First-principles data

Compound  Space group  Theory  Result
CuIr3Y2P4  P-4m2  DFT (r2SCAN)  plasma energy 4.11 eV; root-mean-square Fermi velocity 5.21 ×10⁵ m/s; ρ_0λ product 16.6 ×10⁻¹⁶ Ω m²; minimum plasma frequency 2.59 eV; maximum plasma frequency 4.69 eV; ρλ product along the best axis 12.6 ×10⁻¹⁶ Ω m²
Pu3K5O12  P-62m  r2SCAN+U  transport spin polarization P_t 100 %